DFT results

| compound | space group | system | method | result |
|---|---|---|---|---|
| orthorhombic ZnSiN2 | Pna21 | +2.4% biaxial strain in the (010) plane | PBEsol | strain-induced change in total energy 14.82 meV per atom; direction-averaged in-plane stress σ_ip (positive for tension) 9.578 GPa |
| trigonal In5AlP3As3 | P3m1 | +5.4% shear strain between [11-20] and [1-100] | PET-OMAD-S (machine-learned potential) | strain-induced change in total energy 7.720 meV per atom; tangential stress 1.748 GPa |
| trigonal BaSrHgAs2 | P3m1 | +1.5% uniaxial strain along [1-100] | PBEsol | strain-induced change in total energy 0.859 meV per atom; axial stress under uniaxial loading (tensile positive) 0.636 GPa |
| In2Ga2As3P | P3m1 | +1% biaxial strain in the (10-10) plane | PBE | strain-induced change in total energy 1.750 meV per atom; direction-averaged in-plane stress σ_ip (positive for tension) 1.108 GPa |
| cubic K2SiF6 | - | +0.8% uniaxial strain along [001] | BLYP | strain-induced change in total energy 0.085 meV per atom; axial stress under uniaxial loading (tensile positive) 0.238 GPa |
| orthorhombic HfZrO4 | Pmmn | +2.25% shear strain between [100] and [001] | PET-MAD-S 1.6 (machine-learned potential) | strain-induced change in total energy 0.449 meV per atom; tangential stress 0.500 GPa |
| rhombohedral K2TaNbO6 | R3m | -2.25% biaxial strain in the (0001) plane, other dimensions held | PBE | strain-induced change in total energy 15.40 meV per atom; direction-averaged in-plane stress σ_ip (positive for tension) -9.003 GPa |
| TaW6 | I4/mmm | +1.5% biaxial strain in the (001) plane | GFN1-xTB (tight binding) | strain-induced change in total energy 10.75 meV per atom; direction-averaged in-plane stress σ_ip (positive for tension) 6.674 GPa |
| ZrSnS4 | - | sheet, +3% uniaxial strain in its plane, at right angles to a shortest lattice vector | PBE | strain-induced change in total energy 5.384 meV per atom; uniaxial membrane stress (negative in compression) 1.510 N/m |
| tetragonal Ca2CoAg | P4/mmm | +2% biaxial strain in the (001) plane, other dimensions held | MACE-MPA-0 (machine-learned potential) | strain-induced change in total energy 4.600 meV per atom; direction-averaged in-plane stress σ_ip (positive for tension) 1.493 GPa |
| tetragonal Ba2TiTaO6 | P4/mmm | +0.8% uniaxial strain along [001] | PET-OMat-S (machine-learned potential) | strain-induced change in total energy 0.539 meV per atom; axial stress under uniaxial loading (tensile positive) 1.601 GPa |
| orthorhombic WMo2 | Fmmm | +0.75% biaxial strain in the (001) plane | SevenNet-l3i5 (machine-learned potential) | strain-induced change in total energy 1.377 meV per atom; direction-averaged in-plane stress σ_ip (positive for tension) 1.804 GPa |
| cubic NaBaTiBiO6 | F-43m | +1% uniaxial strain along [001] | PET-OMAD-S (machine-learned potential) | strain-induced change in total energy 0.927 meV per atom; axial stress under uniaxial loading (tensile positive) 2.246 GPa |
| rhombohedral Rb2TeCl3Br3 | R3m | +4.5% uniaxial strain along [11-20], other dimensions held | PBEsol | strain-induced change in total energy 3.021 meV per atom; axial stress under uniaxial loading (tensile positive) 0.674 GPa |
| cubic CsPbF3 | Pm-3m | -1% uniaxial strain along [111] | PBE | strain-induced change in total energy 0.288 meV per atom; axial stress under uniaxial loading (tensile positive) -0.315 GPa |
| rhombohedral Cd2SSe | R-3m | -1.6% biaxial strain in the (0001) plane | PBE | strain-induced change in total energy 4.052 meV per atom; direction-averaged in-plane stress σ_ip (positive for tension) -1.831 GPa |